* NH4AsO2 (P21/c, No. 14): r²SCAN+rVV10 shifted to the HSE06 gap direct absorption onset at α = 1 μm⁻¹ 5.17 eV, computed absorption threshold measured from the band-gap energy 0.28 eV, direct absorption onset at α = 10 μm⁻¹ 5.26 eV, α_dir(589 nm) 0.00 per μm, ideal solar conversion efficiency of a 0.5 micron thick PV cell without phonon-assisted absorption 0.0 %
* LuP3O9 (Cc, No. 9): r²SCAN shifted to the HSE06 gap direct absorption onset at α = 1 μm⁻¹ 8.42 eV, computed absorption threshold measured from the band-gap energy 0.78 eV, direct absorption onset at α = 10 μm⁻¹ 9.17 eV, α_dir(589 nm) 0.00 per μm, ideal solar conversion efficiency of a 0.5 micron thick PV cell without phonon-assisted absorption 0.0 %